- cyclo[C(CHCH$_{2}$)CHCHCHCH]* on Ru(10$\bar{1}$1): optB88-vdW//rev-vdW-DF2 (remark: the same calculation in rev-vdW-DF2 missed its lab check) formation energy w.r.t. CH$_{4}$(g) + H$_{2}$(g) 4.71 eV
- oxygen vacancy (V_O) close to the interface between amorphous SiO$_{2}$ and amorphous InGaZnO$_{4}$, at a depth of 6.4 Å in amorphous InGaZnO$_{4}$ from interface 1, with 1 Ga, 1 In and 1 Zn nearest neighbors, E$_{F}$ = E$_{VBM}$ of a-InGaZnO$_{4}$, relative to molecular O$_{2}$: HSE (remark: one site in one model; a nearby site is lower; a lower state of another sort isn't counted; a lower structure may be missing; not checked against measurements) formation energy for a defect charge of +2 -1.56 eV
- interstitial F in amorphous InGaZnO4, at a site where it rests at charge -1 as a fluoride ion, with F bonded to Ga at 1.88 Å, In at 2.49 Å, In at 2.56 Å, Fermi level at the conduction band minimum, against ½F2: HSE06 (relaxed in HSE06) (remark: a learned potential made the glass; not checked against measurements; one site in one model) energy of formation for charge state -1 -2.89 eV
- CH$_{2}$NH$_{2}$/Rh(111): RPBE//rev-vdW-DF2 (remark: the same calculation in rev-vdW-DF2 missed its lab check) ΔE$_{f}$ (vs. CH$_{4}$(g), NH$_{3}$(g), H$_{2}$(g)) 1.07 eV
- substitutional N on the O site in amorphous In-Ga-O (In:Ga = 3:1), O site whose first shell was In at 2.13, 2.21, 2.31 and 2.64 Å, electron chemical potential at the CBM, atomic chemical potentials set by ½N$_{2}$ and ½O$_{2}$: HSE06 (relaxed in HSE06) (remark: a learned potential made the glass; not checked against measurements, and a related check on crystals missed; one site in one model) energy of formation for charge state +1 5.40 eV, energy of formation for charge state 0 4.61 eV, energy of formation for charge state -1 4.36 eV
- cyclo[C(CH$_{3}$)CH$_{2}$CH$_{2}$CH$_{2}$CH$_{2}$CH$_{2}$]* on Mo(110): optB88-vdW//rev-vdW-DF2 (remark: the same calculation in rev-vdW-DF2 missed its lab check) formation energy w.r.t. CH$_{4}$(g) + H$_{2}$(g) 4.31 eV
- adsorbed H atom on Ir(211): RPBE//rev-vdW-DF2 (remark: the same calculation in rev-vdW-DF2 missed its lab check) formation energy E$_{f}$ with respect to gaseous H$_{2}$ -0.65 eV
- AlCl₂ surface species on a RuAl(100) slab with aluminum termination: optB88-vdW//rev-vdW-DF2 (remark: the same calculation in rev-vdW-DF2 missed its lab check) formation energy referenced to solid Al and gas-phase HCl and H$_{2}$ -3.35 eV
- an O vacancy near the interface of monoclinic ZrO2(001) on amorphous SiO2, 1.5 Å into the monoclinic ZrO2 from interface 1, at a site bonded to 3 Zr, Fermi level at the VBM of monoclinic ZrO2, against O2 molecules: HSE (remark: one site in one model; not checked against measurements) formation energy for a defect charge of +1 2.62 eV, formation energy for a defect charge of 0 6.63 eV, formation energy for a defect charge of -1 11.53 eV, formation energy for a defect charge of -2 17.03 eV
- Al (aluminum) [Fm$\bar{3}$m, No. 225], V$_{\mathrm{Al}}$, larger 256-site supercell: GGA-PBEsol (remark: the same calculation in r2SCAN missed its lab check on diffusion in compounds, but not in pure metals) formation energy 0.73 eV
- CH$_{3}$C(CH)CH* on the N-terminated ε-TaN(10$\bar{1}$1) surface: rev-vdW-DF2 (remark: this method missed its lab check) formation energy w.r.t. CH$_{4}$(g) + H$_{2}$(g) 2.31 eV
- WO(C$_{2}$H$_{4}$)Cl$_{3}$/W(110): rev-vdW-DF2 (remark: this method missed its lab check; a bond is so stretched that an adsorbate may be little more than its pieces; some starts fell apart, so it may be short-lived) formation energy E$_{f}$ with respect to solid tungsten and gaseous CH$_{4}$, HCl, H$_{2}$O and H$_{2}$ -3.86 eV
- CoF adsorbed on Si-terminated CoSi2(111): RPBE//rev-vdW-DF2 (remark: the same calculation in rev-vdW-DF2 missed its lab check; some starts fell apart, so it may be short-lived) formation energy referenced to solid Co and gas-phase HF and H$_{2}$ -0.48 eV
- O vacancy near the amorphous SiO$_{2}$/β-Ga$_{2}$O$_{3}$($\bar{2}$01) interface, 1.4 Å into the amorphous SiO2 from interface 1, at a site bonded to 2 Si, Fermi level at the VBM of β-Ga2O3, against O2 molecules: r²SCAN (remark: one site in one model; not converged with the cell's size; not checked against measurements) formation energy for a defect charge of +2 1.30 eV
- Ni(acac) adsorbed on Ni(111), acac: acetylacetonate: r2SCAN+rVV10//rev-vdW-DF2 (remark: the same calculation in rev-vdW-DF2 missed its lab check) formation energy relative to Ni(s), CH$_{4}$(g), H$_{2}$O(g) and H$_{2}$(g) 5.33 eV
- SiBr3 adsorbed on Si-terminated hexagonal MoSi2(10-11): r2SCAN+rVV10//rev-vdW-DF2 (remark: the same calculation in rev-vdW-DF2 missed its lab check; the surface itself rearranges) ΔE$_{f}$ (vs. HBr(g), SiH$_{4}$(g), H$_{2}$(g)) -3.32 eV
- SiF/C49-TiSi$_{2}$(021) (Si-terminated, a < c < b): r2SCAN+rVV10//rev-vdW-DF2 (remark: the same calculation in rev-vdW-DF2 missed its lab check) ΔE$_{f}$ (vs. HF(g), SiH$_{4}$(g), H$_{2}$(g)) -1.87 eV
- CH adsorbed on Si-terminated ZrSi2(021) (axes c < a < b): RPBE//rev-vdW-DF2 (remark: the same calculation in rev-vdW-DF2 missed its lab check) formation energy w.r.t. CH$_{4}$(g) + H$_{2}$(g) 1.05 eV
- amorphous indium gallium zinc oxide (In:Ga:Zn = 2:2:1 in atomic ratio) with interstitial hydrogen, mean over 5 sites with 1 In + 1 Zn around the site, Fermi level at the conduction band minimum, against ½H2: HSE (remark: a learned potential made the glass; not checked against measurements) q = -1 formation energy (hydride-only data for q = -1) 1.17 eV
- CH2C(O)CHNCH adsorbed on Cu(111): optB88-vdW//rev-vdW-DF2 (remark: the same calculation in rev-vdW-DF2 missed its lab check) formation energy relative to CH$_{4}$(g), NH$_{3}$(g), H$_{2}$O(g) and H$_{2}$(g) 6.68 eV
- SiC on the Al-terminated (110) surface of Al$_{3}$Ta: optB88-vdW//rev-vdW-DF2 (remark: the same calculation in rev-vdW-DF2 missed its lab check) ΔE$_{f}$ (vs. CH$_{4}$(g), SiH$_{4}$(g), H$_{2}$(g)) 1.69 eV
- Mo((CH3)3CN) adsorbed on Mo/N-terminated β-Mo2N(001): rev-vdW-DF2 (remark: this method missed its lab check; the program warned about an electronic state) formation energy relative to Mo(s), CH$_{4}$(g), NH$_{3}$(g) and H$_{2}$(g) 3.07 eV
- substitutional N on the O site in amorphous In-Zn-O (In:Zn = 1:1), on a threefold O site with In neighbors at 2.08, 2.12 and 2.15 Å in the pristine host, Fermi energy at the conduction band edge, with respect to ½N$_{2}$ and ½O$_{2}$: HISS (remark: a learned potential made the glass; not checked against measurements, and a related check on crystals missed; one site in one model; may include the glass's own relaxation; includes a lasting rearrangement of the glass) energy of formation for charge state +1 6.91 eV
- Ni/Si-terminated NiSi(111) with adsorbed CH$_{3}$CH(CH$_{3}$)NCH: optB88-vdW//rev-vdW-DF2 (remark: the same calculation in rev-vdW-DF2 missed its lab check) ΔE$_{f}$ (vs. CH$_{4}$(g), NH$_{3}$(g), H$_{2}$(g)) 2.30 eV
- O$_{2}$ molecule at an interstitial site in amorphous InGaZnO with an In:Ga:Zn ratio of 2:1:3, at a site beside a void where it rests at charge 0 as a triplet O2 molecule, with O bonded to Zn at 2.39 Å, and O bonded to Zn at 2.20 Å, Zn at 2.35 Å, Fermi level at the conduction band minimum, against O2 gas: DD-PBE0 (remark: a learned potential made the glass; not checked against measurements, and a related check on crystals missed; without dispersion; one site in one model) energy of formation for charge state 0 1.56 eV, energy of formation for charge state -1 0.54 eV, energy of formation for charge state -2 -0.53 eV
- CH$_{3}$N on Ru/Si-terminated RuSi(110) (CsCl prototype): r2SCAN+rVV10//rev-vdW-DF2 (remark: the same calculation in rev-vdW-DF2 missed its lab check) ΔE$_{f}$ (vs. CH$_{4}$(g), NH$_{3}$(g), H$_{2}$(g)) 0.69 eV
- O_i in a-Ga-Zn-O (Ga:Zn = 2:1), at a site where it rests at charge 0 as a peroxide ion, with O bonded to Ga at 1.94 Å, Ga at 1.96 Å, and O bonded to Ga at 1.89 Å, Zn at 2.33 Å, Fermi level at the conduction band minimum, against ½O2: HSE (remark: a learned potential made the glass; not checked against measurements, and a related check on crystals missed; a single hole may be bound too weakly; one site in one model) energy of formation for charge state -1 -0.73 eV
- self-trapped holes (a peroxide at charge +2) in amorphous In-Ga-Zn oxide (In:Ga:Zn = 4:1:1), on atoms within a few Å of an O site at the top of the valence band, originally bonded to Zn at 1.92 Å, Zn at 1.92 Å, In at 2.04 Å, Fermi level at the conduction band minimum, against the perfect film: r²SCAN (remark: a learned potential made the glass; not checked against measurements, and a related check on crystals missed; one site in one model) energy of formation for charge state +2 2.36 eV
- Al/Rh-terminated RhAl(110) with adsorbed CH$_{3}$O: RPBE//rev-vdW-DF2 (remark: the same calculation in rev-vdW-DF2 missed its lab check) ΔE$_{f}$ (vs. CH$_{4}$(g), H$_{2}$O(g), H$_{2}$(g)) 1.06 eV
- O vacancy near the interface of m-HfO$_{2}$(001) on a-SiO$_{2}$, 3.4 Å into the monoclinic HfO2 from interface 1, at a site bonded to 3 Hf, Fermi level at the VBM of monoclinic HfO2, against O2 molecules: HSE (remark: one site in one model; not checked against measurements) formation energy for a defect charge of 0 6.45 eV, formation energy for a defect charge of -1 11.89 eV, formation energy for a defect charge of -2 17.07 eV
- substitutional F on the O site in amorphous Ga-Zn-O (Ga:Zn = 1:5), parent site O, CN = 4: Ga 1.82 Å, Zn 1.94 Å, Zn 2.07 Å, Zn 2.11 Å, Fermi level: CBM, references: ½F$_{2}$, ½O$_{2}$: HSE06 (relaxed in HSE06) (remark: a learned potential made the glass; not checked against measurements; one site in one model) energy of formation for charge state +1 -0.55 eV
- Si-terminated PtSi(011) slab (axes b < a < c) carrying adsorbed PtI: RPBE//rev-vdW-DF2 (remark: the same calculation in rev-vdW-DF2 missed its lab check) formation energy referenced to solid Pt and gas-phase HI and H$_{2}$ -1.36 eV